First-principles data

We ran GGA-PBE on the (10-10) face of ScNbInC (P63mc, No. 186) (14.1 Å slab) and found that its mean distance to the nearest neighbour is 2.399 Å, its distance between the film's outermost nuclei is 13.26 Å and its shortest distance between two atoms is 2.078 Å.

When the (001) face of SnSTe (F-43m, No. 216) (11.3 Å slab) is calculated with GGA-PBE, the mean distance to the nearest neighbour is 2.695 Å, the distance between the film's outermost nuclei is 8.777 Å and the shortest distance between two atoms is 2.502 Å.

We ran GGA-PBEsol on the (001) face of r-TiAl2 (12.1 Å slab) and found that its mean distance to the nearest neighbour is 2.712 Å, its distance between the film's outermost nuclei is 10.26 Å and its shortest distance between two atoms is 2.673 Å.

When the (110) surface of MnCoPtNi (Pmm2) (6.4 Å film) is calculated with GGA-PBEsol, the mean distance to the nearest neighbour is 2.465 Å, the distance between the film's outermost nuclei is 4.557 Å and the shortest distance between two atoms is 2.412 Å.

We ran GGA-PBE on the (11-20) surface of Ga5As4Sb (R3m) (8.3 Å film) and found that its mean distance to the nearest neighbour is 2.495 Å, its distance between the film's outermost nuclei is 7.368 Å and its shortest distance between two atoms is 2.457 Å.

We ran GGA-PBE on the (001) face of alpha-cristobalite-like CO2 (12.7 Å slab) and found that its mean distance to the nearest neighbour is 1.347 Å, its distance between the film's outermost nuclei is 12.77 Å and its shortest distance between two atoms is 1.185 Å.

We ran DFT-LDA on the (11-20) surface of Hg2AsI (R3m) (8.9 Å film) and found that its mean distance to the nearest neighbour is 2.567 Å, its distance between the film's outermost nuclei is 7.348 Å and its shortest distance between two atoms is 2.460 Å.

We ran GGA-PBEsol on the (11-20) face of Hf2P2S (P-3m1, No. 164) (5.6 Å slab) and found that its mean distance to the nearest neighbour is 2.414 Å, its distance between the film's outermost nuclei is 4.221 Å and its shortest distance between two atoms is 2.249 Å.

We ran GGA-PBEsol on the (0001) face of Mo3InSe3 (P63/m, No. 176) (11.2 Å slab) and found that its mean distance to the nearest neighbour is 2.644 Å, its distance between the film's outermost nuclei is 9.033 Å and its shortest distance between two atoms is 2.470 Å.

When a sheet of MnCrAl2O4Cl4 (Fmm2) (2 layers) is calculated with rVV10, the mean distance to the nearest neighbour is 2.049 Å, the height between the outermost atoms is 12.93 Å and the mean spacing of the layers is 7.797 Å.

When the (11-20) face of rhombohedral Bi (R-3m, No. 166) (11.5 Å slab) is calculated with GGA-PBE, the mean distance to the nearest neighbour is 2.999 Å, the distance between the film's outermost nuclei is 8.800 Å and the shortest distance between two atoms is 2.922 Å.

We ran GGA-PBE on the (010) face of ordered Ga0.75Al0.25N (Cm, No. 8) (8.0 Å slab) and found that its mean distance to the nearest neighbour is 1.889 Å, its distance between the film's outermost nuclei is 6.510 Å and its shortest distance between two atoms is 1.800 Å.

When the (100) face of PtNiGe2 (Pmn21, No. 31) (3.6 Å slab) is calculated with GGA-PBEsol, the mean distance to the nearest neighbour is 2.459 Å, the distance between the film's outermost nuclei is 2.796 Å and the shortest distance between two atoms is 2.459 Å.

We ran r2SCAN meta-GGA on the (001) face of ordered W0.5Mo0.5 (Imma, No. 74) (8.9 Å slab) and found that its mean distance to the nearest neighbour is 2.668 Å, its distance between the film's outermost nuclei is 6.619 Å and its shortest distance between two atoms is 2.648 Å.

We ran PBE+D3(BJ) on a 2D sheet of delta-GaSe (P63mc, No. 186) (2L) and found that its mean distance to the nearest neighbour is 2.468 Å, its height between the outermost atoms is 12.79 Å and its mean spacing of the layers is 7.962 Å.

When the (11-20) surface of ZnSiN2 (R3m) (6.1 Å film) is calculated with GGA-PBEsol, the mean distance to the nearest neighbour is 1.753 Å, the distance between the film's outermost nuclei is 5.273 Å and the shortest distance between two atoms is 1.646 Å.

We ran GGA-PBEsol on the (010) face of Pb3S2Se (Immm, No. 71) (9.0 Å slab) and found that its mean distance to the nearest neighbour is 2.890 Å, its distance between the film's outermost nuclei is 5.988 Å and its shortest distance between two atoms is 2.840 Å.

When the (100) face of IrCoGeSi (P21, No. 4) (14.1 Å slab) is calculated with GGA-PBE, the mean distance to the nearest neighbour is 2.386 Å, the distance between the film's outermost nuclei is 12.66 Å and the shortest distance between two atoms is 2.346 Å.

When the (010) surface of MoAg (P21/m) (6.1 Å film) is calculated with GGA-PBEsol, the mean distance to the nearest neighbour is 2.538 Å, the distance between the film's outermost nuclei is 4.295 Å and the shortest distance between two atoms is 2.385 Å.

When the (100) surface of TiNbO4 (I-4m2) (5.9 Å film) is calculated with r2SCAN meta-GGA, the mean distance to the nearest neighbour is 1.902 Å, the distance between the film's outermost nuclei is 4.536 Å and the shortest distance between two atoms is 1.802 Å.

We ran GGA-PBE on the (010) face of BaAl2Si2 (Pnma, No. 62) (4.3 Å slab) and found that its mean distance to the nearest neighbour is 2.598 Å, its distance between the film's outermost nuclei is 2.578 Å and its shortest distance between two atoms is 2.442 Å.

When the (100) face of Pd2GaSb (Pmn21, No. 31) (3.7 Å slab) is calculated with GGA-PBEsol, the mean distance to the nearest neighbour is 2.453 Å, the distance between the film's outermost nuclei is 2.700 Å and the shortest distance between two atoms is 2.389 Å.

We ran GGA-PBEsol on the (001) face of ZrAs2 (Pnma, No. 62) (4.5 Å slab) and found that its mean distance to the nearest neighbour is 2.622 Å, its distance between the film's outermost nuclei is 3.418 Å and its shortest distance between two atoms is 2.616 Å.

We ran GGA-PBEsol on the (010) surface of W3GeSi5 (Fmm2) (13.7 Å film) and found that its mean distance to the nearest neighbour is 2.542 Å, its distance between the film's outermost nuclei is 11.56 Å and its shortest distance between two atoms is 2.499 Å.

When a 2D sheet of ordered Zr0.5Ti0.5Te2 (P2/m, No. 10) (1-layer) is calculated with PBE+D3(BJ), the mean distance to the nearest neighbour is 2.800 Å, the height between the outermost atoms is 3.644 Å, the lattice constant a is 3.767 Å and the lattice constant b is 6.587 Å.

We ran GGA-PBE on the (10-10) face of YIn2N3 (P-3m1, No. 164) (8.9 Å slab) and found that its mean distance to the nearest neighbour is 2.228 Å, its distance between the film's outermost nuclei is 7.477 Å and its shortest distance between two atoms is 2.154 Å.

When the (010) face of Ta2O5 (Cmmm, No. 65) (6.5 Å slab) is calculated with GGA-PBEsol, the mean distance to the nearest neighbour is 1.923 Å, the distance between the film's outermost nuclei is 4.517 Å and the shortest distance between two atoms is 1.875 Å.

We ran GGA-PBEsol on the (010) face of Co2AgCu (Cm, No. 8) (5.2 Å slab) and found that its mean distance to the nearest neighbour is 2.360 Å, its distance between the film's outermost nuclei is 4.206 Å and its shortest distance between two atoms is 2.255 Å.

When the (11-20) face of CuInS2 (P63/mmc, No. 194) (7.9 Å slab) is calculated with GGA-PBE, the mean distance to the nearest neighbour is 2.254 Å, the distance between the film's outermost nuclei is 7.418 Å and the shortest distance between two atoms is 2.155 Å.

We ran GGA-PBE on the (110) face of NiIr (P4/mmm, No. 123) (3.8 Å slab) and found that its mean distance to the nearest neighbour is 2.497 Å, its distance between the film's outermost nuclei is 1.787 Å and its shortest distance between two atoms is 2.497 Å.

When the (11-20) face of NiCuAl3 (P3m1, No. 156) (6.2 Å slab) is calculated with GGA-PBE, the mean distance to the nearest neighbour is 2.436 Å, the distance between the film's outermost nuclei is 4.242 Å and the shortest distance between two atoms is 2.376 Å.

We ran GGA-PBE on the (111) face of L12 Ni3Fe (Pm-3m, No. 221) (8.2 Å slab) and found that its mean distance to the nearest neighbour is 2.454 Å, its distance between the film's outermost nuclei is 6.078 Å and its shortest distance between two atoms is 2.433 Å.